Simulation summary

[r2SCAN meta-GGA] Nb5VRu2 [I4/mmm]: bulk modulus = 219 GPa